Computed values

At the hybrid DFT (HSE06) level, beta-Tl2UO8Te2 shows a calculated least direct gap of 3.28 eV, a calculated band gap with spin-orbit coupling of 3.06 eV and a calculated least direct gap with spin-orbit coupling of 3.08 eV.